Computed values

Task: estimate the HSE06 result for interstitial F in HfZrO4 in P21 (an ordered alloy) (remark: a lower state may be missing; this method missed its lab check).
Answer: lowest stable charge -1 e

Task: estimate the DD-RSH-CAM result for a Ru-for-Y substitution (Ru_{Y}) in YAl3N4 in #8 (ordered phase of the alloy) (remark: a charge may not be stable).
Answer: lowest stable charge -2 e

Task: estimate the DD-RSH-CAM result for a Ce-for-Si substitution (Ce_{Si}) in α-Si3N4 (Wyckoff position 6c, coordinated by 4 N at an average distance of 1.74 Å) (remark: a charge may not be stable; a further charge may be stable; the carriers may be the host's own; not checked against measurements).
Answer: lowest stable charge -4 e

Task: estimate the r2SCAN with HSE06 band edges result for the Zn interstitial (Zn_{i}) in zinc-blende BN (remark: a lower state may be missing; the guest may have taken a host atom's site; a further charge may be stable).
Answer: lowest stable charge -2 e